Calculated properties

HSE06 predicts that a carbon dangling bond (three silicon neighbors) with added hydrogen near the interface between SiO₂ and the (112̄0) face of 4H-SiC (d = 0.9 Å into 4H-SiC from interface 1) (remark: one site in one model; a lower structure may be missing; this method missed its lab check) has a passivation reaction energy referenced to H₂ molecules, with the Fermi level at midgap of 4H-SiC (negative = exothermic) of -2.20 eV.
HISS gives the H-decorated Si dangling-bond defect (two Si-Si back bonds, one Si-O back bond) close to the Si(001)-SiO₂ interface (d_int = 1.3 Å (in Si, from interface #1)) (remark: one site in one model; a lower structure may be missing; the same calculation in HSE06 missed its lab check) a passivation energy E_pass vs. molecular H₂ (EF = Ev + Eg/2 of Si, exothermic if negative) of -1.44 eV.
HISS predicts that defect complex of Ge_Ga and H near the interface of amorphous Al₂O₃ on amorphous InGa₃Zn₂O₈ (2.1 Å deep in a-InGa₃Zn₂O₈, measured from interface 1) (remark: one site in one model; includes a wider rearrangement of the stack; not checked against measurements) has an energy of reaction for passivation, atoms referenced to H₂ molecules, Fermi energy at midgap of a-InGa₃Zn₂O₈ (negative = exothermic) of -1.90 eV.
HISS predicts that substitutional N on the O site plus added H near the a-SiO₂/a-InGaZnO₄ heterointerface (interface model 2) (1.5 Å deep in a-InGaZnO₄, measured from interface 1) (remark: one site in one model; the passivant doesn't stay bonded at the defect; a nearby site is lower; a lower state of another sort isn't counted; includes a wider rearrangement of the stack; an unsure charge correction; its depth differs with its charge; not checked against measurements) has an energy of reaction for passivation, atoms referenced to H₂ molecules, Fermi energy at midgap of a-InGaZnO₄ (negative = exothermic) of -2.60 eV.
HISS predicts that defect complex of an oxygen vacancy and an added hydrogen atom near the a-Al₂O₃/a-In₃GaZn₂O₈ heterointerface (5.2 Å deep in a-Al₂O₃, measured from interface 1) (remark: one site in one model; a nearby site is lower; a lower state of another sort isn't counted; a lower structure may be missing; the passivant doesn't stay bonded at the defect; includes a wider rearrangement of the stack; not checked against measurements) has an energy of reaction for passivation, atoms referenced to H₂ molecules, Fermi energy at midgap of a-In₃GaZn₂O₈ (negative = exothermic) of -2.51 eV.
r2SCAN gives defect complex of an oxygen vacancy and an added hydrogen atom near the a-HfO₂/a-InGa₃Zn₂O₈ heterointerface (0.1 Å deep in a-HfO₂, measured from interface 2) (remark: one site in one model; the defect moves or rebonds away from this site; a lower structure may be missing; the passivant doesn't stay bonded at the defect; a nearby site is lower; a lower state of another sort isn't counted; not checked against measurements) an energy of reaction for passivation, atoms referenced to H₂ molecules, Fermi energy at midgap of a-InGa₃Zn₂O₈ (negative = exothermic) of -0.25 eV.
r2SCAN gives defect complex of N_O and H near the interface of amorphous Al₂O₃ on amorphous InGaZnO₄ (2.7 Å deep in a-InGaZnO₄, measured from interface 2) (remark: one site in one model; includes a wider rearrangement of the stack; an unsure charge correction; its depth differs with its charge; not checked against measurements) an energy of reaction for passivation, atoms referenced to H₂ molecules, Fermi energy at midgap of a-InGaZnO₄ (negative = exothermic) of -1.83 eV.
HISS gives defect complex of Mg_In and H near the interface of amorphous HfO₂ on amorphous In₃GaZn₂O₈ (3.2 Å deep in a-In₃GaZn₂O₈, measured from interface 1) (remark: one site in one model; not checked against measurements) an energy of reaction for passivation, atoms referenced to H₂ molecules, Fermi energy at midgap of a-In₃GaZn₂O₈ (negative = exothermic) of -1.97 eV.
r2SCAN gives the Sn_In-H complex near the amorphous Al₂O₃/bixbyite In₂O₃(001) interface (located in bixbyite-type In₂O₃ at a distance of 6.6 Å from interface 1) (remark: one site in one model; not checked against measurements) a reaction energy of defect passivation against H₂ molecules, with EF half the band gap below the conduction band edge of bixbyite-structured In₂O₃ (negative for an exothermic reaction) of -0.69 eV.
HSE06 gives a Si dangling bond (backed by two Si and one O) with added H near the interface of La-doped HfO2/SiO2 on Si(001) (0.4 Å into the Si from interface 4, the lower (001) face of Si against SiO2) (remark: one site in one model; a lower structure may be missing; this method missed its lab check) a passivation energy E_pass vs. molecular H₂ (EF = Ev + Eg/2 of Si, exothermic if negative) of -1.39 eV.